Relaxed structures from a DFT study of interstitial C at the threading screw (c-type) dislocation in AlN (P63mc)

They can include metastable forms and reference structures, such as a clean host or a free molecule. Learned potentials proposed many of the starting structures, and made any amorphous part.

The defect in the dipole's cell (Al336CN336, charge +1, net moment 1 μB), relaxed in r2SCAN:
673
Lattice="17.0646 -18.8737 2.4891 20.2065 18.8737 -2.4891 0 0 9.9566" pbc="T T T"
N 17.375 11.67 -1.357
N 26.643 11.692 -1.409
N 15.83 14.339 -1.372
N 20.462 11.686 -1.221
N 23.553 11.697 -1.238
N 18.915 14.394 -1.136
N 22.012 14.402 -1.069
Al 14.228 9.881 -1.042
Al 26.662 9.895 -0.856
Al 15.792 12.541 -0.87
Al 15.796 7.215 -0.833
Al 17.348 9.876 -0.784
N 20.457 17.104 -0.833
Al 25.095 7.21 -0.722
Al 20.45 9.882 -0.661
Al 23.553 9.895 -0.685
Al 25.118 12.585 -0.675
Al 17.339 4.498 -0.556
Al 18.893 7.185 -0.649
Al 21.996 7.191 -0.611
Al 18.902 12.573 -0.65
Al 22.009 12.584 -0.586
Al 17.342 15.253 -0.567
Al 20.44 4.494 -0.455
Al 23.546 4.499 -0.49
Al 20.459 15.272 -0.422
Al 18.893 1.804 -0.223
Al 21.996 1.804 -0.203
C 30.996 1.459 -0.124
N 4.915 4.512 -0.117
Al 32.938 0.77 0.021
Al 23.514 -0.882 0.136
Al 1.822 0.883 0.068
Al 4.908 0.886 0.077
Al 36.006 0.868 0.1
N 7.981 4.62 0.087
Al 14.116 -0.925 0.204
Al 7.944 0.929 0.242
N 9.336 2.079 0.169
Al 26.563 -0.902 0.319
N 32.781 4.48 0.28
N 9.598 7.212 0.393
Al 15.769 -3.581 0.503
Al 25.072 -3.589 0.535
Al 6.457 3.599 0.471
N 11.155 9.9 0.532
N 11.069 -4.501 0.609
N 29.759 -4.513 0.646
Al 29.629 -1.338 0.559
N 11.158 4.506 0.58
Al 11.063 1.5 0.672
N 12.707 7.204 0.749
Al 12.668 -3.528 0.833
N 29.637 4.581 0.772
Al 7.979 6.353 0.8
Al 26.608 -6.329 0.886
Al 28.089 -3.71 0.946
N 31.389 -1.911 0.924
Al 9.448 3.775 0.875
N 28.155 7.231 0.92
N 14.256 9.895 0.859
N 12.871 1.96 1.036
N 26.621 9.895 1.044
N 15.815 12.58 1.026
N 7.981 -4.481 1.059
N 30.643 1.91 1.13
N 14.277 4.55 1.092
N 15.812 7.204 1.067
N 17.361 9.887 1.114
Al 11.134 -6.281 1.194
Al 29.734 -6.307 1.245
N 9.567 -1.731 1.22
Al 31.228 3.775 1.154
N 26.556 4.552 1.184
Al 11.116 6.304 1.158
N 18.894 7.176 1.25
N 25.054 7.215 1.175
N 20.446 9.891 1.239
N 23.53 9.906 1.215
N 18.908 12.599 1.249
N 25.088 12.604 1.227
Al 9.571 -8.98 1.346
N 4.904 -4.471 1.34
N 17.338 4.468 1.344
Al 29.741 6.361 1.345
N 21.98 7.187 1.29
Al 12.67 8.995 1.303
N 21.997 12.605 1.313
N 17.365 15.308 1.328
N 27.879 1.87 1.396
N 20.428 4.47 1.446
N 23.511 4.487 1.41
Al 14.225 11.68 1.443
Al 9.569 -3.612 1.513
Al 31.302 -3.637 1.502
N 6.435 -1.771 1.52
Al 28.208 9.016 1.498
N 20.458 15.305 1.477
Al 8.018 -6.292 1.561
N 34.399 -1.772 1.56
N 15.763 1.743 1.582
N 24.991 1.782 1.623
Al 12.7 3.68 1.555
Al 14.231 6.339 1.567
Al 15.785 8.997 1.605
N 3.356 -1.768 1.651
N 18.868 1.763 1.678
N 21.957 1.769 1.699
Al 28.11 3.704 1.69
Al 26.625 6.349 1.688
Al 25.091 9.005 1.737
Al 17.349 11.669 1.72
Al 26.649 11.668 1.676
Al 15.807 14.341 1.681
Al 17.328 6.289 1.809
Al 18.892 8.979 1.79
Al 21.994 8.99 1.837
Al 23.553 11.691 1.841
Al 6.472 -3.604 1.912
Al 15.765 3.601 1.914
Al 20.434 6.288 1.919
Al 23.534 6.304 1.883
Al 20.451 11.68 1.855
Al 18.904 14.37 1.94
N 17.299 -0.935 1.998
N 20.419 -0.928 1.994
N 23.517 -0.93 2.041
N 1.812 0.926 1.968
N 4.907 0.933 1.982
N 32.904 0.928 1.994
N 35.986 0.93 1.992
Al 25.064 3.622 2.002
Al 22.009 14.379 2.009
Al 3.363 -3.598 2.061
N 14.093 -0.981 2.123
Al 32.784 -0.942 2.123
N 7.949 0.943 2.107
Al 29.27 0.969 2.087
Al 18.872 3.595 2.081
Al 21.973 3.599 2.109
Al 7.891 -0.884 2.216
N 26.56 -0.915 2.194
Al 10.679 -0.716 2.203
Al 14.13 0.943 2.19
Al 20.459 17.069 2.242
N 18.866 -14.374 2.324
N 18.872 -3.615 2.268
N 21.987 -3.614 2.288
Al 4.901 -0.908 2.323
Al 35.965 -0.914 2.319
N 29.476 -0.772 2.262
Al 17.306 0.905 2.342
Al 26.471 0.928 2.33
N 15.728 -14.381 2.431
N 20.431 -6.296 2.445
N 15.753 -3.621 2.398
N 25.1 -3.613 2.438
Al 1.808 -0.909 2.35
Al 20.411 0.905 2.383
Al 23.487 0.91 2.389
N 10.977 1.001 2.437
N 6.474 3.625 2.377
N 17.311 -11.692 2.522
N 20.426 -11.677 2.483
N 18.873 -8.991 2.525
N 17.319 -6.302 2.501
N 23.548 -6.297 2.54
N 23.524 -11.639 2.599
N 15.766 -9.005 2.647
N 21.982 -8.975 2.553
N 14.197 -11.684 2.722
N 25.105 -8.981 2.731
N 14.21 -6.34 2.704
N 12.64 -3.683 2.738
Al 15.739 -1.771 2.735
Al 18.863 -1.785 2.674
Al 21.968 -1.787 2.697
Al 3.364 1.785 2.66
Al 34.437 1.754 2.741
N 9.552 3.7 2.733
N 8.024 6.33 2.699
Al 20.425 -15.292 2.844
N 26.661 -6.292 2.786
N 28.202 -3.59 2.833
Al 25.055 -1.782 2.818
Al 6.44 1.789 2.764
Al 17.32 -15.295 2.864
N 12.645 -8.991 2.911
Al 20.427 -4.48 2.921
Al 31.402 1.872 2.882
Al 18.879 -12.596 3.032
N 11.075 -11.671 3.049
Al 17.327 -4.481 2.976
Al 23.53 -4.481 3.007
Al 9.491 1.855 3.037
N 31.342 3.729 3.014
Al 4.911 4.489 2.958
Al 14.203 -15.312 3.056
Al 21.973 -12.583 3.074
Al 20.429 -9.886 3.109
Al 18.882 -7.186 3.078
Al 21.977 -7.175 3.101
N 11.087 -6.3 3.094
N 29.78 -6.267 3.146
Al 28.199 -1.724 3.076
N 11.156 6.279 3.059
Al 15.776 -12.599 3.151
Al 17.335 -9.9 3.154
Al 23.518 -9.863 3.219
N 9.534 -8.982 3.245
Al 15.792 -7.206 3.206
Al 14.244 -4.539 3.186
Al 7.977 4.526 3.219
N 29.732 6.322 3.239
N 12.707 8.971 3.203
Al 14.232 -9.888 3.348
Al 25.078 -7.183 3.274
Al 26.617 -4.482 3.277
Al 12.728 -1.959 3.323
N 14.272 11.66 3.342
Al 12.675 -12.572 3.429
N 9.428 -3.72 3.383
N 31.349 -3.535 3.424
Al 32.945 4.556 3.35
N 28.188 9.004 3.397
Al 26.633 -9.873 3.466
Al 12.682 -7.197 3.495
N 7.958 -6.324 3.462
N 12.666 3.521 3.452
N 14.247 6.268 3.462
Al 9.564 7.194 3.464
N 15.81 8.967 3.504
Al 28.188 -7.18 3.57
N 28.077 3.77 3.558
N 26.6 6.35 3.588
N 25.077 9.004 3.637
Al 11.121 9.883 3.611
N 17.385 11.652 3.616
N 26.635 11.679 3.576
N 15.876 14.319 3.568
Al 11.125 -9.879 3.658
Al 11.103 -4.509 3.674
Al 29.731 -4.479 3.713
Al 11.072 4.497 3.679
N 17.347 6.261 3.708
N 18.911 8.962 3.69
N 21.999 8.979 3.738
N 23.552 11.701 3.741
N 6.431 -3.571 3.822
N 10.968 -1.369 3.802
N 29.71 1.476 3.752
N 15.783 3.557 3.805
N 20.444 6.266 3.818
N 23.531 6.28 3.785
Al 12.66 7.186 3.839
N 20.468 11.678 3.756
N 18.94 14.371 3.837
Al 9.568 -7.198 3.854
N 25.069 3.585 3.91
Al 29.753 4.539 3.85
Al 14.227 9.868 3.94
N 22.021 14.4 3.909
N 3.342 -3.568 3.961
N 18.883 3.566 3.98
N 21.98 3.568 4.009
Al 28.208 7.222 3.998
N 7.908 -0.864 4.064
N 32.84 -0.815 4.07
N 14.12 0.863 4.104
Al 14.193 4.481 4.146
Al 15.774 7.18 4.146
Al 26.656 9.889 4.128
Al 15.811 12.523 4.105
N 20.486 17.098 4.142
Al 7.97 -4.587 4.175
Al 9.291 -2.05 4.204
N 1.801 -0.874 4.249
N 4.886 -0.873 4.222
N 35.974 -0.864 4.213
N 17.307 0.872 4.235
N 26.602 0.905 4.205
Al 17.345 9.859 4.194
Al 31.406 -1.909 4.326
N 20.428 0.876 4.282
N 23.531 0.877 4.291
Al 12.446 1.758 4.254
Al 28.009 2.077 4.315
Al 26.592 4.61 4.295
Al 18.883 7.176 4.328
Al 25.077 7.23 4.263
Al 20.448 9.877 4.317
Al 23.547 9.901 4.296
Al 18.911 12.557 4.328
Al 25.118 12.588 4.304
Al 4.904 -4.496 4.419
Al 17.309 4.486 4.42
Al 21.987 7.191 4.369
Al 22.01 12.583 4.393
Al 17.38 15.224 4.403
Al 20.427 4.491 4.523
Al 23.529 4.505 4.488
N 15.806 -1.827 4.63
N 18.897 -1.813 4.573
N 22.018 -1.811 4.598
Al 34.415 -1.806 4.596
N 3.384 1.813 4.559
Al 15.703 1.797 4.601
Al 20.473 15.266 4.555
N 20.429 -15.259 4.744
Al 3.354 -1.804 4.735
Al 6.437 -1.804 4.657
N 25.177 -1.806 4.722
N 6.521 1.812 4.665
Al 18.859 1.802 4.749
Al 25.071 1.822 4.74
N 34.41 1.834 4.651
N 17.319 -15.258 4.763
N 20.448 -4.497 4.822
Al 21.975 1.805 4.783
N 14.205 -15.261 4.947
N 18.879 -12.576 4.933
N 17.335 -4.508 4.875
N 23.575 -4.494 4.911
N 9.701 1.86 4.893
N 4.94 4.502 4.861
N 15.764 -12.576 5.05
N 21.988 -12.566 4.975
N 20.438 -9.881 5.01
N 18.887 -7.195 4.978
N 22 -7.183 5.002
Al 1.827 0.887 5.044
N 17.331 -9.897 5.054
N 23.546 -9.869 5.118
N 15.791 -7.228 5.104
N 14.269 -4.616 5.082
N 28.48 -1.783 5.1
Al 17.348 -0.886 5.07
Al 20.447 -0.887 5.071
Al 23.567 -0.883 5.117
Al 4.941 0.884 5.066
Al 35.996 0.888 5.062
N 8.058 4.517 5.109
Al 17.336 -17.089 5.156
N 14.213 -9.876 5.246
N 25.116 -7.192 5.172
N 26.697 -4.502 5.17
N 12.913 -2.077 5.156
Al 14.306 -0.928 5.23
Al 26.745 -0.892 5.249
Al 8.133 0.924 5.171
N 32.901 4.603 5.235
N 12.663 -12.535 5.319
Al 18.892 -3.58 5.347
Al 32.924 0.943 5.256
Al 18.881 -14.392 5.402
N 26.667 -9.885 5.364
N 12.651 -7.204 5.397
Al 21.996 -3.58 5.366
N 9.61 7.194 5.361
Al 15.785 -14.397 5.503
N 28.233 -7.201 5.468
Al 20.437 -6.276 5.524
Al 15.795 -3.596 5.464
Al 25.104 -3.578 5.53
Al 29.866 1.193 5.516
Al 6.48 3.582 5.466
N 11.154 9.877 5.509
Al 17.338 -11.696 5.6
Al 20.43 -11.685 5.561
N 11.093 -9.883 5.557
Al 18.886 -8.985 5.603
Al 21.979 -8.973 5.634
Al 17.344 -6.286 5.575
Al 23.539 -6.277 5.62
N 11.09 -4.501 5.574
N 29.833 -4.526 5.61
N 11.178 4.5 5.572
Al 23.515 -11.666 5.686
Al 15.801 -9 5.727
Al 11.185 -1.501 5.655
N 31.44 2.015 5.677
N 29.705 4.558 5.737
N 12.704 7.186 5.736
Al 14.247 -11.665 5.795
Al 25.082 -8.983 5.808
N 9.539 -7.195 5.755
Al 14.272 -6.347 5.798
Al 9.58 3.528 5.797
Al 8.018 6.294 5.771
N 14.26 9.872 5.838
Al 26.64 -6.295 5.858
Al 12.802 -3.772 5.867
Al 28.217 -3.607 5.868
N 28.175 7.222 5.897
Al 12.683 -8.989 5.989
N 9.375 -1.958 6.016
Al 31.374 3.821 5.999
N 14.265 4.479 6.029
N 15.808 7.179 6.041
N 26.638 9.907 6.026
N 15.843 12.53 6.003
Al 11.13 -11.668 6.13
N 7.968 -4.547 6.079
Al 11.112 6.281 6.149
N 17.368 9.863 6.092
Al 11.132 -6.297 6.159
Al 29.742 -6.315 6.231
N 31.468 -1.912 6.173
N 12.677 1.729 6.197
N 28.245 1.819 6.226
N 26.634 4.505 6.191
N 18.901 7.168 6.228
N 25.08 7.2 6.161
N 20.455 9.882 6.218
N 23.543 9.901 6.195
N 18.923 12.576 6.229
N 25.104 12.611 6.203
Al 9.574 -8.983 6.323
N 4.906 -4.466 6.318
N 17.342 4.468 6.323
Al 29.764 6.341 6.315
N 21.994 7.178 6.27
Al 12.672 8.979 6.283
N 22.009 12.6 6.292
N 17.395 15.255 6.307
N 20.445 4.466 6.424
N 23.547 4.467 6.389
Al 14.235 11.657 6.416
Al 9.546 -3.676 6.541
Al 31.354 -3.748 6.531
N 34.499 -1.82 6.486
Al 29.836 -1.17 6.53
N 15.814 1.769 6.505
Al 12.677 3.611 6.483
Al 14.226 6.292 6.521
Al 28.22 9.013 6.476
N 20.475 15.294 6.455
Al 8.012 -6.334 6.564
N 3.376 -1.765 6.636
N 6.483 -1.743 6.553
N 25.144 1.748 6.635
N 18.896 1.765 6.65
Al 15.786 8.977 6.58
N 22.008 1.764 6.682
Al 28.229 3.635 6.674
Al 26.658 6.325 6.673
Al 25.108 9.003 6.716
Al 17.364 11.642 6.701
Al 26.675 11.695 6.653
Al 15.84 14.279 6.686
Al 17.332 6.286 6.788
Al 18.9 8.969 6.77
Al 22.005 8.984 6.816
Al 20.465 11.67 6.835
Al 23.568 11.691 6.818
Al 6.48 -3.599 6.892
N 1.839 0.926 6.944
Al 15.773 3.604 6.891
Al 20.444 6.284 6.897
Al 23.551 6.292 6.862
Al 18.927 14.347 6.919
Al 3.371 -3.596 7.043
N 17.347 -0.934 6.976
N 20.452 -0.927 6.971
N 23.573 -0.933 7.011
N 4.952 0.934 6.96
N 36.03 0.922 6.957
Al 25.114 3.602 6.991
Al 22.027 14.375 6.987
N 17.329 -17.055 7.053
N 26.748 -0.987 7.144
N 14.301 -0.945 7.095
N 33.068 0.829 7.125
N 8.157 0.98 7.091
Al 18.884 3.596 7.056
Al 21.996 3.596 7.091
N 18.888 -3.614 7.248
Al 33.008 -0.992 7.158
Al 8.116 -0.941 7.163
Al 11.576 0.709 7.185
Al 14.361 0.882 7.202
Al 20.487 17.057 7.223
N 18.882 -14.374 7.303
N 22.001 -3.614 7.265
Al 1.831 -0.909 7.329
Al 4.94 -0.905 7.306
Al 36.012 -0.923 7.302
Al 17.35 0.907 7.316
Al 26.741 0.912 7.278
N 15.763 -14.367 7.407
N 20.438 -6.298 7.424
N 15.777 -3.623 7.37
N 25.117 -3.621 7.424
N 11.27 -1.008 7.422
Al 20.446 0.907 7.359
Al 23.565 0.908 7.365
N 6.495 3.621 7.361
N 17.324 -11.685 7.5
N 20.438 -11.682 7.462
N 18.881 -8.992 7.504
N 21.991 -8.985 7.533
N 17.329 -6.304 7.477
N 23.552 -6.301 7.519
N 23.547 -11.674 7.583
N 15.776 -8.993 7.627
Al 3.392 1.785 7.634
Al 31.497 1.811 7.626
N 14.221 -11.648 7.696
N 25.104 -9 7.705
N 14.227 -6.327 7.698
N 12.698 -3.7 7.726
Al 18.894 -1.784 7.656
Al 21.997 -1.783 7.671
Al 6.513 1.772 7.699
N 9.609 3.682 7.702
N 8.036 6.339 7.662
Al 17.337 -15.29 7.846
Al 20.441 -15.293 7.822
N 26.656 -6.338 7.75
N 28.214 -3.707 7.751
Al 15.812 -1.788 7.756
Al 25.108 -1.776 7.771
Al 34.536 1.77 7.753
N 12.65 -8.98 7.889
Al 20.438 -4.481 7.9
N 31.318 3.669 7.893
Al 4.922 4.482 7.94
Al 14.238 -15.268 8.031
Al 18.887 -12.595 8.012
N 11.093 -11.659 8.034
Al 17.342 -4.486 7.951
Al 23.535 -4.483 7.99
Al 12.757 -1.855 8.028
N 11.16 6.3 8.05
Al 15.788 -12.585 8.125
Al 21.984 -12.594 8.056
Al 17.341 -9.895 8.134
Al 20.434 -9.89 8.088
Al 18.888 -7.187 8.056
Al 21.982 -7.182 8.08
N 11.092 -6.277 8.06
N 29.777 -6.319 8.13
Al 8.005 4.539 8.148
Al 23.526 -9.887 8.196
N 9.539 -8.967 8.224
Al 15.803 -7.199 8.194
Al 25.073 -7.205 8.249
Al 14.274 -4.523 8.214
Al 26.614 -4.543 8.232
N 29.732 6.293 8.213
N 12.709 8.984 8.182
Al 14.243 -9.869 8.329
Al 28.092 -1.947 8.278
Al 9.523 1.96 8.292
Al 32.897 4.506 8.326
N 14.263 11.671 8.316
Al 12.711 -12.524 8.421
Al 26.632 -9.894 8.442
N 31.411 -3.756 8.393
N 9.581 -3.521 8.438
N 29.829 -1.269 8.392
N 12.82 3.72 8.353
N 14.286 6.325 8.422
Al 9.565 7.198 8.447
N 28.191 8.994 8.374
Al 12.686 -7.186 8.468
N 7.999 -6.268 8.458
N 15.818 8.99 8.48
Al 11.128 -9.869 8.638
Al 28.181 -7.208 8.552
N 28.154 3.587 8.57
Al 11.145 4.512 8.638
N 26.628 6.301 8.566
N 25.089 8.993 8.613
Al 11.119 9.882 8.589
Al 11.176 -4.494 8.672
Al 29.738 -4.539 8.702
N 17.358 6.273 8.69
N 18.913 8.97 8.67
N 22.002 8.98 8.716
Al 9.585 -7.181 8.845
N 6.464 -3.558 8.782
N 11.282 1.369 8.778
N 15.814 3.571 8.801
Al 29.781 4.51 8.82
N 20.451 6.269 8.797
N 23.54 6.273 8.76
Al 12.677 7.202 8.805
N 3.364 -3.57 8.941
N 30.081 1.373 8.9
N 25.083 3.567 8.883
Al 31.467 -2.01 9.032
N 32.987 -0.973 9.004
N 14.34 0.864 9.048
N 18.901 3.568 8.955
N 21.992 3.569 8.987
Al 28.212 7.211 8.977
Al 8.052 -4.48 9.133
N 8.127 -0.861 9.078
Al 14.275 4.59 9.145
Al 9.799 -1.758 9.233
N 1.827 -0.879 9.228
N 4.943 -0.872 9.199
N 36.002 -0.891 9.204
N 17.362 0.873 9.215
N 26.701 0.853 9.166
Al 12.958 2.053 9.181
N 20.447 0.875 9.257
N 23.552 0.872 9.255
Al 26.639 4.536 9.252
Al 4.936 -4.487 9.394
N 3.363 1.815 9.532
Al 28.234 1.892 9.46
Al 34.465 -1.873 9.615
Al 6.546 -1.798 9.573
N 18.865 -1.812 9.556
N 21.979 -1.813 9.57
N 6.447 1.829 9.595
Al 15.81 1.805 9.642
N 34.437 1.804 9.633
N 17.323 -15.258 9.747
N 20.439 -15.258 9.722
Al 3.393 -1.805 9.706
N 15.727 -1.812 9.657
N 25.07 -1.818 9.666
Al 25.124 1.805 9.677
N 20.429 -4.499 9.8
N 14.207 -15.266 9.926
N 18.878 -12.574 9.911
N 17.308 -4.502 9.854
N 23.544 -4.505 9.889
N 12.545 -1.859 9.885
N 15.762 -12.575 10.026
N 21.991 -12.572 9.956
N 17.321 -9.889 10.034
N 20.433 -9.882 9.989
N 18.874 -7.192 9.958
N 21.988 -7.187 9.979
Al 20.421 -0.887 10.049
Al 17.365 -17.091 10.133
N 23.539 -9.876 10.094
N 15.764 -7.201 10.09
N 25.092 -7.218 10.149
N 26.622 -4.586 10.132
N 14.189 -4.518 10.104
N 27.977 -2.039 10.097
Al 17.309 -0.883 10.06
N 14.206 -9.88 10.229
N 12.658 -12.562 10.322
N 26.663 -9.887 10.344
Al 18.873 -3.58 10.325
Al 21.976 -3.58 10.344
Al 18.886 -14.392 10.38
N 12.636 -7.197 10.366
Al 15.781 -14.392 10.486
Al 20.43 -11.687 10.539
N 11.089 -9.886 10.536
N 28.218 -7.208 10.454
Al 20.427 -6.277 10.502
Al 17.334 -11.692 10.578
Al 18.881 -8.984 10.582
Al 21.975 -8.976 10.61
Al 17.33 -6.28 10.558
Al 23.527 -6.284 10.596
Al 23.519 -11.67 10.656
Al 15.787 -8.987 10.707
N 9.542 -7.189 10.742
Al 14.242 -11.675 10.781
Al 25.073 -8.995 10.786
Al 14.23 -6.294 10.77
Al 12.678 -8.982 10.967
Al 11.122 -11.675 11.105
N 17.327 -17.064 12.032
